DFT results

the H2C2O4-mediated scission of the Ga–N bond of the GaN cluster model Ga(OH)₂(H₂O)-NHGa(OH)₂(H₂O) in water (3 additional explicit waters, etchant concentration 1 mol/L, via initial coordination of the entering group to the metal) was studied in LC-ωPBE-D3(BJ)/SMD//B3LYP-D4 (remark: this method missed its lab check; rough, as its top isn't a saddle; the metal has fewer neighbors than in many solids, so may react far more easily than its film; the metal may hold too few waters; ωB97M-V's barriers on metals are below measured ones; forms with a further bridge, which can be much lower, were left out), where its maximum Gibbs energy rise from the reactants or any minimum to a later transition state at 25 °C equals 80.4 kJ mol⁻¹ and its log10(k_Eyring/s⁻¹) per bond at 25 °C with 1 mol/L etchant equals -1.3.
Within ωB97M-V/SMD//B3LYP-D4, the aqueous cleavage of the Si-O bond of Si(CF3)(OH)2-OSiH3 (a cluster model of a low-k film or a silane's monolayer) by H3PO4 (3 further explicit waters, etchant at 1 mol/L, associative path) (remark: this method missed its lab check) is found to have a maximum Gibbs energy rise from the reactants or any minimum to a later transition state at 25 °C of 47.3 kJ mol⁻¹, a log10(k_Eyring/s⁻¹) per bond at 25 °C with 1 mol/L etchant of 4.5 and a log_10 of the per-bond second-order Eyring rate constant (M⁻¹ s⁻¹) at 25 °C in the dilute limit of 4.5.
the oxidation of the Ge–Si bond in the SiGe cluster model Ge(SiH₃)F₂-SiH₃ by HO₂⁻ in water (3 further explicit waters, etchant at 1 mol/L, a second alternative to the lowest path found, multistep oxidation) was studied in PBE0-D3(BJ)/SMD//B3LYP-D4 (remark: this method missed its lab check; rough, as a constrained structure stands in for a saddle; ωB97M-V's barriers for Ge and SiGe are far above those from measured etch rates), where its maximum Gibbs energy rise from the reactants or any minimum to a later transition state at 25 °C equals 65.5 kJ mol⁻¹.
the oxidation of the Ge–Si bond in the SiGe cluster model GeH(SiH₃)₂-SiH₃ by ClO⁻ in water (reactants plus 3 explicit H2O, etchant conc. 1 M, multistep oxidative route) was studied in ωB97M-V/SMD//B3LYP-D4 (remark: this method missed its lab check; only the oxidant's O transfer was searched, and its Cl transfer may be much faster; ωB97M-V's barriers for Ge and SiGe are far above those from measured etch rates), where its maximum Gibbs energy rise from the reactants or any minimum to a later transition state at 25 °C equals 51.5 kJ mol⁻¹, its log10(k_Eyring/s⁻¹) per bond at 25 °C with 1 mol/L etchant equals 3.8 and its log_10 of the per-bond second-order Eyring rate constant (M⁻¹ s⁻¹) at 25 °C in the dilute limit equals 3.8.